Relaxed structures from a DFT study of interstitial Zn at the Ga core of the perfect 60° dislocation in GaAs (F-43m)

They can include metastable forms and reference structures, such as a clean host or a free molecule. Learned potentials proposed many of the starting structures, and made any amorphous part.

The defect in the perfect supercell (As288Ga288Zn), relaxed in r2SCAN:
577
Lattice="20.8284 -19.6372 0 20.8284 19.6372 0 0 0 16.0337" pbc="T T T"
As 20.826 -17.184 0
Ga 23.14 -16.369 0
As 16.202 -13.901 0
As 23.136 -13.916 0
Ga 18.516 -13.087 0
Ga 25.448 -13.103 0
As 25.44 -10.651 0
As 11.57 -10.634 0
As 18.513 -10.634 0
Ga 13.884 -9.817 0
Ga 20.826 -9.818 0
Ga 27.75 -9.846 0
As 13.884 -7.363 0
As 20.822 -7.364 0
As 27.689 -7.393 0
Ga 29.991 -6.58 0
Ga 9.257 -6.544 0
Ga 16.198 -6.546 0
Ga 23.134 -6.545 0
Zn 32.394 -5.724 -0.002
As 9.258 -4.09 0
As 16.198 -4.092 0
As 23.138 -4.091 0
As 30.042 -4.06 0
As 37.029 -4.092 0
Ga 4.63 -3.272 0
Ga 11.571 -3.273 0
Ga 18.512 -3.275 0
Ga 25.452 -3.273 0
Ga 32.4 -3.172 0.001
As 4.629 -0.818 0
As 11.572 -0.819 0
As 18.515 -0.821 0
As 25.456 -0.818 0
As 39.344 -0.818 0
As 32.399 -0.731 0
Ga 0.001 -0.002 0
Ga 6.943 -0.001 0
Ga 13.886 -0.002 0
Ga 20.828 -0.001 0
Ga 27.769 0.005 0
Ga 34.732 0.029 0
As 6.943 2.453 0
As 13.887 2.451 0
As 20.829 2.453 0
As 27.769 2.46 0
As 34.72 2.475 0
Ga 9.258 3.27 0
Ga 16.201 3.269 0
Ga 23.143 3.273 0
Ga 30.081 3.282 0
Ga 37.035 3.285 0
As 9.257 5.724 0
As 16.201 5.722 0
As 23.143 5.727 0
As 30.083 5.735 0
Ga 11.572 6.545 0
Ga 18.515 6.544 0
Ga 25.456 6.548 0
Ga 32.399 6.55 0
As 11.572 8.999 0
As 18.516 8.999 0
As 25.457 9.002 0
Ga 13.903 9.787 0
Ga 20.83 9.819 0
Ga 27.771 9.822 0
As 13.931 12.24 0
As 20.833 12.274 0
As 27.772 12.276 0
Ga 16.234 13.084 0
Ga 23.146 13.092 0
As 23.145 15.546 0
Ga 18.514 16.363 0
Ga 19.673 -16.361 2.005
As 19.67 -13.908 2.005
As 26.608 -13.916 2.005
Ga 15.042 -13.088 2.005
Ga 21.984 -13.092 2.005
As 15.041 -10.634 2.005
As 21.98 -10.638 2.005
As 28.917 -10.65 2.004
Ga 10.413 -9.816 2.004
Ga 17.355 -9.818 2.005
Ga 24.293 -9.822 2.006
As 10.414 -7.362 2.004
As 17.353 -7.364 2.004
As 24.278 -7.367 2.01
As 31.22 -7.396 2.04
Ga 12.727 -6.545 2.004
Ga 19.666 -6.546 2.005
Ga 26.583 -6.546 2.02
As 5.787 -4.09 2.004
As 12.728 -4.091 2.004
As 19.669 -4.093 2.004
As 26.598 -4.092 2.011
As 33.579 -4.059 2.04
Ga 8.101 -3.272 2.004
Ga 15.042 -3.274 2.004
Ga 21.982 -3.273 2.005
Ga 28.902 -3.255 2.018
Ga 35.896 -3.255 2.018
As 1.158 -0.818 2.005
As 8.1 -0.818 2.004
As 15.043 -0.82 2.004
As 21.985 -0.819 2.004
As 28.924 -0.803 2.011
As 35.878 -0.803 2.004
Ga 3.472 -0.001 2.004
Ga 10.415 -0.001 2.004
Ga 17.357 -0.003 2.004
Ga 24.299 0 2.005
Ga 31.232 0.03 2.02
Ga 38.192 0.009 2.003
As 3.47 2.452 2.004
As 10.414 2.452 2.004
As 17.358 2.451 2.004
As 24.299 2.455 2.004
As 31.238 2.476 2.01
As 38.188 2.462 2.005
Ga 5.784 3.268 2.004
Ga 12.729 3.269 2.004
Ga 19.672 3.271 2.004
Ga 26.612 3.277 2.005
Ga 33.557 3.281 2.007
As 12.73 5.723 2.003
As 19.673 5.726 2.004
As 26.613 5.731 2.004
As 33.556 5.734 2.005
Ga 8.094 6.535 2.003
Ga 15.046 6.533 2.009
Ga 21.986 6.545 2.004
Ga 28.926 6.551 2.005
As 15.05 8.985 2.012
As 21.987 9 2.004
As 28.928 9.005 2.004
Ga 10.406 9.788 2.017
Ga 17.361 9.815 2.006
Ga 24.301 9.82 2.004
As 17.373 12.271 2.012
As 24.303 12.274 2.004
Ga 19.683 13.092 2.009
Ga 26.616 13.094 2.004
As 19.675 15.546 2.004
Ga 21.988 16.365 2.004
Ga 33.6 -6.576 2.076
As 20.829 -17.182 4.009
Ga 23.143 -16.365 4.009
As 16.198 -13.908 4.009
As 23.141 -13.911 4.009
Ga 18.512 -13.091 4.009
Ga 25.455 -13.093 4.009
As 11.57 -10.633 4.009
As 18.511 -10.637 4.009
As 25.453 -10.639 4.01
Ga 13.884 -9.817 4.009
Ga 20.824 -9.82 4.01
Ga 27.767 -9.82 4.009
As 13.883 -7.363 4.008
As 20.817 -7.366 4.011
As 27.754 -7.365 4.014
Ga 30.067 -6.551 4.032
Ga 9.258 -6.544 4.008
Ga 16.197 -6.546 4.008
Ga 23.128 -6.546 4.014
As 9.258 -4.09 4.008
As 16.198 -4.092 4.008
As 23.133 -4.092 4.012
As 30.084 -4.09 4.007
As 37.043 -4.093 4.016
Ga 4.631 -3.272 4.008
Ga 11.571 -3.273 4.008
Ga 18.512 -3.275 4.008
Ga 25.446 -3.273 4.014
Ga 32.398 -3.254 4.032
As 4.63 -0.818 4.009
As 11.572 -0.819 4.008
As 18.514 -0.821 4.008
As 25.455 -0.817 4.01
As 32.394 -0.802 4.014
As 39.345 -0.818 4.008
Ga 0.002 0.001 4.009
Ga 6.944 0 4.009
Ga 13.886 -0.003 4.008
Ga 20.828 -0.001 4.008
Ga 27.767 0.01 4.014
Ga 34.713 0.005 4.009
As 6.943 2.453 4.009
As 13.887 2.451 4.008
As 20.829 2.453 4.008
As 27.767 2.463 4.011
As 34.713 2.459 4.01
Ga 9.257 3.271 4.009
Ga 16.202 3.265 4.01
Ga 23.142 3.273 4.008
Ga 30.08 3.287 4.014
Ga 37.028 3.275 4.009
As 9.258 5.725 4.008
As 16.205 5.717 4.011
As 23.143 5.727 4.008
As 30.082 5.739 4.011
Ga 11.576 6.534 4.012
Ga 18.517 6.542 4.009
Ga 25.456 6.548 4.008
Ga 32.398 6.55 4.01
As 11.578 8.986 4.016
As 18.519 8.997 4.009
As 25.458 9.002 4.008
Ga 13.897 9.79 4.022
Ga 20.833 9.818 4.009
Ga 27.771 9.822 4.008
As 20.839 12.272 4.011
As 27.773 12.276 4.007
Ga 16.23 13.09 4.022
Ga 23.15 13.093 4.01
As 23.146 15.547 4.008
Ga 18.526 16.364 4.012
As 13.927 12.243 4.066
Ga 19.671 -16.365 6.013
As 19.669 -13.91 6.013
As 26.614 -13.91 6.013
Ga 15.041 -13.09 6.013
Ga 21.984 -13.092 6.013
As 15.04 -10.636 6.013
As 21.982 -10.638 6.013
As 28.928 -10.637 6.012
Ga 10.413 -9.815 6.013
Ga 17.354 -9.819 6.013
Ga 24.296 -9.819 6.014
As 10.414 -7.362 6.012
As 17.35 -7.365 6.013
As 24.289 -7.365 6.016
As 31.245 -7.366 6.02
Ga 12.727 -6.545 6.012
Ga 19.662 -6.547 6.014
Ga 26.602 -6.544 6.017
Ga 33.558 -6.547 6.03
As 5.789 -4.089 6.012
As 12.727 -4.091 6.012
As 19.666 -4.093 6.014
As 26.61 -4.09 6.014
As 33.559 -4.093 6.021
Ga 8.102 -3.272 6.012
Ga 15.041 -3.275 6.012
Ga 21.979 -3.273 6.015
Ga 28.926 -3.272 6.011
Ga 35.874 -3.273 6.013
As 1.159 -0.817 6.013
As 8.101 -0.818 6.013
As 15.043 -0.821 6.012
As 21.983 -0.818 6.013
As 28.925 -0.816 6.014
As 35.87 -0.818 6.012
Ga 3.473 0.001 6.013
Ga 10.415 -0.001 6.013
Ga 17.358 -0.006 6.012
Ga 24.297 0.001 6.013
Ga 31.236 0.011 6.017
Ga 38.186 0 6.012
As 17.36 2.447 6.012
As 3.472 2.455 6.013
As 10.415 2.453 6.013
As 24.298 2.456 6.013
As 31.239 2.464 6.016
As 38.184 2.454 6.013
Ga 5.787 3.273 6.013
Ga 12.731 3.265 6.014
Ga 19.672 3.27 6.012
Ga 26.61 3.278 6.015
Ga 33.555 3.277 6.014
As 12.732 5.718 6.016
As 19.675 5.724 6.012
As 26.612 5.732 6.014
As 33.555 5.731 6.013
Ga 8.101 6.545 6.012
Ga 15.049 6.531 6.017
Ga 21.988 6.544 6.012
Ga 28.925 6.555 6.014
As 15.054 8.983 6.022
As 21.99 8.999 6.012
As 28.926 9.007 6.013
Ga 10.416 9.816 6.013
Ga 17.365 9.813 6.014
Ga 24.302 9.82 6.012
As 17.376 12.268 6.022
As 24.307 12.274 6.012
Ga 19.687 13.091 6.017
Ga 26.619 13.094 6.012
As 19.681 15.546 6.016
Ga 21.993 16.365 6.014
As 20.828 -17.182 8.017
Ga 23.143 -16.364 8.017
As 16.198 -13.91 8.017
As 23.142 -13.91 8.017
Ga 18.512 -13.092 8.017
Ga 25.457 -13.091 8.017
As 11.569 -10.634 8.017
As 18.511 -10.638 8.017
As 25.456 -10.637 8.017
Ga 13.883 -9.818 8.017
Ga 20.824 -9.82 8.017
Ga 27.77 -9.817 8.017
As 13.882 -7.364 8.017
As 20.819 -7.365 8.017
As 27.768 -7.362 8.017
Ga 9.258 -6.543 8.017
Ga 16.194 -6.546 8.017
Ga 23.131 -6.545 8.017
Ga 30.085 -6.543 8.017
As 9.258 -4.09 8.017
As 16.196 -4.093 8.017
As 23.139 -4.091 8.017
As 30.082 -4.089 8.017
As 37.033 -4.091 8.017
Ga 4.634 -3.271 8.017
Ga 11.571 -3.273 8.017
Ga 18.51 -3.275 8.017
Ga 25.453 -3.271 8.017
Ga 32.397 -3.273 8.017
As 4.631 -0.817 8.017
As 11.572 -0.82 8.017
As 18.514 -0.822 8.017
As 25.453 -0.816 8.017
As 32.396 -0.816 8.017
As 39.343 -0.818 8.017
Ga 0.001 0 8.017
Ga 6.944 0.001 8.017
Ga 13.887 -0.006 8.017
Ga 20.827 -0.001 8.017
Ga 27.767 0.002 8.017
Ga 34.712 0 8.017
As 13.889 2.447 8.017
As 6.944 2.455 8.017
As 20.828 2.453 8.017
As 27.768 2.458 8.017
As 34.712 2.455 8.017
Ga 9.258 3.272 8.017
Ga 16.204 3.261 8.017
Ga 23.142 3.273 8.017
Ga 30.08 3.283 8.017
Ga 37.027 3.273 8.017
As 9.258 5.727 8.017
As 16.208 5.713 8.017
As 23.143 5.727 8.017
As 30.082 5.736 8.017
Ga 11.574 6.541 8.017
Ga 18.519 6.54 8.017
Ga 32.397 6.549 8.017
Ga 25.456 6.55 8.017
As 11.573 8.996 8.016
As 18.522 8.994 8.017
As 25.458 9.004 8.017
Ga 13.889 9.81 8.017
Ga 20.835 9.816 8.017
Ga 27.77 9.824 8.017
As 13.895 12.266 8.017
As 20.845 12.271 8.017
As 27.774 12.277 8.017
Ga 16.208 13.092 8.017
Ga 23.155 13.093 8.017
As 23.151 15.547 8.017
Ga 18.519 16.364 8.017
Ga 19.671 -16.365 10.021
As 19.669 -13.91 10.021
As 26.614 -13.91 10.021
Ga 15.041 -13.09 10.02
Ga 21.983 -13.093 10.02
As 15.04 -10.636 10.021
As 21.982 -10.638 10.02
As 28.928 -10.637 10.021
Ga 10.413 -9.815 10.021
Ga 17.354 -9.819 10.02
Ga 24.296 -9.819 10.02
As 10.414 -7.362 10.021
As 17.35 -7.365 10.02
As 24.289 -7.365 10.018
As 31.245 -7.366 10.013
Ga 12.727 -6.545 10.021
Ga 19.662 -6.547 10.019
Ga 26.601 -6.545 10.016
Ga 33.558 -6.547 10.003
As 5.788 -4.089 10.022
As 12.727 -4.091 10.021
As 19.666 -4.093 10.02
As 26.61 -4.09 10.02
As 33.559 -4.093 10.014
Ga 8.102 -3.272 10.021
Ga 15.041 -3.275 10.022
Ga 21.979 -3.273 10.019
Ga 28.926 -3.272 10.023
Ga 35.874 -3.273 10.02
As 1.159 -0.817 10.021
As 8.101 -0.818 10.021
As 15.043 -0.821 10.022
As 21.983 -0.818 10.021
As 28.925 -0.816 10.02
As 35.87 -0.818 10.021
Ga 3.473 0.001 10.021
Ga 10.415 -0.001 10.021
Ga 17.358 -0.006 10.021
Ga 24.297 0.001 10.021
Ga 31.236 0.011 10.017
Ga 38.186 0 10.021
As 17.36 2.447 10.022
As 3.472 2.455 10.021
As 10.415 2.453 10.021
As 24.298 2.456 10.021
As 31.239 2.464 10.018
As 38.184 2.454 10.021
Ga 5.787 3.273 10.021
Ga 12.731 3.265 10.019
Ga 19.672 3.27 10.022
Ga 26.611 3.278 10.019
Ga 33.555 3.276 10.02
As 12.733 5.718 10.018
As 19.675 5.724 10.022
As 26.612 5.732 10.02
As 33.555 5.73 10.021
Ga 8.101 6.545 10.021
Ga 15.049 6.531 10.016
Ga 21.988 6.545 10.021
Ga 28.925 6.554 10.02
As 15.054 8.984 10.012
As 21.99 8.999 10.022
As 28.927 9.007 10.021
Ga 10.416 9.816 10.02
Ga 17.365 9.813 10.019
Ga 24.302 9.82 10.022
As 17.376 12.269 10.012
As 24.307 12.274 10.022
Ga 19.687 13.091 10.016
Ga 26.619 13.094 10.021
As 19.681 15.546 10.018
Ga 21.993 16.365 10.019
As 20.829 -17.182 12.025
Ga 23.143 -16.365 12.025
As 16.198 -13.908 12.024
As 23.141 -13.911 12.024
Ga 18.512 -13.091 12.024
Ga 25.455 -13.094 12.024
As 11.57 -10.633 12.025
As 18.51 -10.637 12.024
As 25.453 -10.639 12.024
Ga 13.884 -9.817 12.025
Ga 20.824 -9.82 12.024
Ga 27.767 -9.82 12.024
As 13.883 -7.363 12.025
As 20.817 -7.366 12.022
As 27.754 -7.365 12.02
Ga 30.067 -6.551 12.002
Ga 9.258 -6.544 12.026
Ga 16.197 -6.546 12.025
Ga 23.128 -6.546 12.019
As 9.258 -4.09 12.026
As 16.198 -4.092 12.025
As 23.133 -4.092 12.022
As 30.084 -4.091 12.027
As 37.043 -4.093 12.017
Ga 4.631 -3.272 12.025
Ga 11.571 -3.273 12.025
Ga 18.512 -3.275 12.025
Ga 25.446 -3.273 12.019
Ga 32.398 -3.254 12.002
As 4.63 -0.818 12.025
As 11.572 -0.819 12.025
As 18.514 -0.821 12.026
As 25.455 -0.817 12.024
As 32.394 -0.802 12.02
As 39.345 -0.818 12.025
Ga 0.001 0.001 12.024
Ga 6.944 0 12.025
Ga 13.886 -0.003 12.026
Ga 20.828 -0.001 12.026
Ga 27.767 0.01 12.019
Ga 34.713 0.004 12.024
As 6.943 2.453 12.025
As 13.887 2.451 12.025
As 20.829 2.453 12.026
As 27.768 2.464 12.022
As 34.713 2.459 12.024
Ga 9.257 3.271 12.025
Ga 16.202 3.265 12.024
Ga 23.142 3.273 12.026
Ga 30.08 3.287 12.019
Ga 37.028 3.275 12.024
As 9.258 5.725 12.025
As 16.205 5.718 12.023
As 23.143 5.727 12.026
As 30.082 5.738 12.022
Ga 11.576 6.534 12.021
Ga 18.517 6.542 12.025
Ga 25.456 6.548 12.025
Ga 32.398 6.55 12.024
As 11.578 8.986 12.017
As 18.519 8.997 12.024
As 25.458 9.002 12.026
Ga 13.897 9.79 12.012
Ga 20.833 9.818 12.025
Ga 27.771 9.822 12.026
As 13.927 12.244 11.968
As 20.839 12.272 12.023
As 27.773 12.276 12.026
Ga 16.23 13.09 12.012
Ga 23.15 13.093 12.024
As 23.146 15.547 12.025
Ga 18.526 16.364 12.022
Ga 19.673 -16.361 14.029
As 19.67 -13.908 14.029
As 26.608 -13.917 14.029
Ga 15.042 -13.088 14.029
Ga 21.984 -13.092 14.028
As 15.041 -10.634 14.029
As 21.98 -10.638 14.028
As 28.916 -10.65 14.03
Ga 10.413 -9.816 14.03
Ga 17.355 -9.818 14.029
Ga 24.293 -9.822 14.027
As 10.414 -7.362 14.03
As 17.353 -7.364 14.029
As 24.278 -7.367 14.024
As 31.219 -7.397 13.994
Ga 33.6 -6.577 13.957
Ga 12.727 -6.545 14.03
Ga 19.666 -6.546 14.029
Ga 26.583 -6.546 14.014
As 5.787 -4.09 14.03
As 12.728 -4.091 14.03
As 19.669 -4.093 14.03
As 26.598 -4.092 14.023
As 33.579 -4.059 13.995
Ga 8.101 -3.272 14.03
Ga 15.042 -3.274 14.03
Ga 21.982 -3.273 14.029
Ga 28.903 -3.255 14.016
Ga 35.897 -3.255 14.016
As 1.158 -0.819 14.029
As 8.1 -0.818 14.029
As 15.043 -0.82 14.03
As 21.985 -0.819 14.03
As 28.924 -0.803 14.023
As 35.878 -0.803 14.03
Ga 3.471 -0.001 14.029
Ga 10.415 -0.001 14.029
Ga 17.358 -0.003 14.03
Ga 24.299 0 14.029
Ga 31.232 0.03 14.014
Ga 38.192 0.009 14.03
As 3.469 2.452 14.029
As 10.414 2.452 14.029
As 17.358 2.451 14.03
As 24.299 2.455 14.03
As 31.238 2.476 14.024
As 38.188 2.462 14.029
Ga 5.783 3.268 14.029
Ga 12.729 3.269 14.03
Ga 19.672 3.271 14.03
Ga 26.612 3.277 14.029
Ga 33.557 3.281 14.027
As 12.73 5.723 14.03
As 19.673 5.726 14.03
As 26.613 5.731 14.03
As 33.556 5.734 14.028
Ga 8.094 6.535 14.03
Ga 15.046 6.533 14.024
Ga 21.986 6.545 14.03
Ga 28.926 6.551 14.029
As 15.05 8.985 14.021
As 21.987 9 14.03
As 28.928 9.005 14.03
Ga 10.405 9.788 14.015
Ga 17.361 9.815 14.028
Ga 24.301 9.82 14.03
As 17.373 12.271 14.021
As 24.303 12.274 14.03
Ga 19.683 13.092 14.025
Ga 26.616 13.094 14.03
As 19.675 15.546 14.03
Ga 21.988 16.365 14.03
